Simulation summary

| crystal | case | functional | remark | result |
|---|---|---|---|---|
| a-Si3N4 with an areal density of 4.3 per nm² for NH2 and 4.3 per nm² for NH | reaction Ru(chd)(CO)3 → Ru(chd)(CO)2* + CO (Ru(chd)(CO)3 = tricarbonyl(1,3-cyclohexadiene)ruthenium), cell footprint 1.16 nm² | r2SCAN+rVV10 | one patch of a glass that a learned potential made; the slab has a lower form | Bader charge of the reacting N atom at the transition state -1.54 e; Bader charge of the reacting Ru atom at the transition state 0.83 e; Bader charge of the reacting C atom at the transition state 1.08 e |
| clean Ru(0001) | reaction [C6H5N]H* + Ru(EtCp)(dmpd) → [C6H5N]Ru(EtCp)* + Hdmpd (Ru(EtCp)(dmpd) = (2,4-dimethylpentadienyl)(ethylcyclopentadienyl)ruthenium) at a full inhibitor layer of aniline (bound by aniline → C6H6N* + ½ H2; 1.9 per nm²), cell footprint 1.57 nm² | r2SCAN+rVV10 | - | Bader charge of the reacting N atom at the transition state -1.11 e; Bader charge of the reacting H atom at the transition state 0.24 e; Bader charge of the reacting Ru atom at the transition state 0.86 e; Bader charge of the reacting C atom at the transition state -0.23 e |
| dried amorphous SiO2, with strained, exposed Si and 1.4 free OH per nm² | reaction [C6H6N]* + Ru(tmm)(CO)3 → [C6H6N]Ru(tmm)(CO)2* + CO (Ru(tmm)(CO)3 = tricarbonyl(trimethylenemethane)ruthenium) at a full inhibitor layer of aniline (bound by aniline → C6H6N* + H*; 1.4 per nm²), less one molecule per cell,, 1.45 nm² cell | r2SCAN+rVV10 | an unconfirmed saddle; one patch of a glass that a learned potential made; the slab has a lower form | Bader charge of the reacting N atom at the transition state -1.60 e; Bader charge of the reacting Ru atom at the transition state 0.81 e; Bader charge of the reacting C atom at the transition state 1.14 e |
| amorphous Ta2O5 with 4.7×10¹⁴ OH/cm² | reaction C6H6N* + H2 → aniline + H* at a full inhibitor layer of aniline (bound by aniline + OH* → C6H6N* + H2O; 3.9 per nm²), cell footprint 1.27 nm² | r2SCAN+rVV10 | one patch of a glass that a learned potential made; the slab has a lower form | Bader charge of the reacting N atom at the transition state -1.25 e |
| clean Mo(110) | reaction [C6H5N]H* + MoO2Br2 → [C6H5N]MoO2Br* + HBr at a full inhibitor layer of aniline (bound by aniline → C6H6N* + ½ H2; 2.6 per nm²), cell footprint 1.54 nm² | r2SCAN+rVV10 | - | Bader charge of the reacting N atom at the transition state -1.32 e; Bader charge of the reacting H atom at the transition state 0.28 e; Bader charge of the reacting Mo atom at the transition state 2.41 e; Bader charge of the reacting Br atom at the transition state -0.39 e |
| bare TiN(100) | reaction [C6H6N]* + Ru(dmbd)(CO)3 → [C6H6N]Ru(dmbd)(CO)2* + CO (Ru(dmbd)(CO)3 = tricarbonyl(2,3-dimethylbutadiene)ruthenium) at a full inhibitor layer of aniline (bound by aniline → C6H6N* + ½ H2; 4.5 per nm²), less one molecule per cell,, 1.78 nm² cell | r2SCAN+rVV10 | an unconfirmed saddle | Bader charge of the reacting N atom at the transition state -1.22 e; Bader charge of the reacting Ru atom at the transition state 0.99 e; Bader charge of the reacting C atom at the transition state 1.11 e |
| bare Rh(111) | reaction N2H4 → NHNH2* + H* (dissociative adsorption), 0.99 nm² cell | r2SCAN+rVV10 | r2SCAN+rVV10's magnetism here may be an artefact | Bader charge of the reacting N atom at the transition state -0.65 e; Bader charge of the reacting H atom at the transition state 0.14 e |
| clean Cu(111) | reaction C6H6N* + H2O → aniline + OH* at a full inhibitor layer of aniline (bound by aniline → C6H6N* + ½ H2; 5.4 per nm²), cell footprint 1.48 nm² | r2SCAN+rVV10 | the reference surface relaxed to a lower form | Bader charge of the reacting N atom at the transition state -1.21 e; Bader charge of the reacting O atom at the transition state -1.21 e; Bader charge of the reacting H atom at the transition state 0.58 e |
| H/GaN(0001), with the reaction site excluded from the H coverage | reaction GaCl(g) + NH2* → NH(GaHCl)* (insertion in a surface bond) at a surface Ga atom, 0.75 ML H coverage, H on an adjacent Ga, 1.05 nm² surface cell | r2SCAN+rVV10 | the surface rearranged as it relaxed | Bader charge of the reacting N atom at the transition state -1.37 e; Bader charge of the reacting H atom at the transition state -0.08 e; Bader charge of the reacting Ga atom at the transition state 1.36 e |
| clean W(110) | reaction [C4H3N]H* + HfCl4 → [C4H3N]HfCl3* + HCl at a full inhibitor layer of pyrrole (bound by pyrrole → C4H4N* + ½ H2; 4.7 per nm²), cell footprint 1.48 nm² | r2SCAN+rVV10 | - | Bader charge of the reacting N atom at the transition state -1.18 e; Bader charge of the reacting H atom at the transition state 0.12 e; Bader charge of the reacting Hf atom at the transition state 2.41 e; Bader charge of the reacting Cl atom at the transition state -0.66 e |
| AlN(0001), with three F for every four top Al atoms | etch step *AlF2 + HF(g) → *AlF2-F + H (on 1 N) (HF splitting its H-F bond), computational cell spanning 1.00 nm² in the surface plane | r2SCAN+rVV10 | the polar slab has an unscreened field; charges from the smooth valence density | Bader charge of the reacting N atom at the transition state -2.30 e; Bader charge of the reacting Al atom at the transition state 2.46 e; Bader charge of the reacting F atom at the transition state -0.79 e; Bader charge of the reacting H atom at the transition state 0.65 e |
| amorphous HfO2 with 6.7×10¹⁴ OH/cm² | reaction [C6H6N]* + HfCp2Cl2 → Cl* + [C6H6N]Hf(C5H5)2Cl (HfCp2Cl2 = dichlorobis(cyclopentadienyl)hafnium) at a full inhibitor layer of aniline (bound by aniline + OH* → C6H6N* + H2O; 4.2 per nm²), cell footprint 1.19 nm² | r2SCAN+rVV10 | one patch of a glass that a learned potential made | Bader charge of the reacting N atom at the transition state -1.26 e; Bader charge of the reacting Cl atom at the transition state -0.68 e |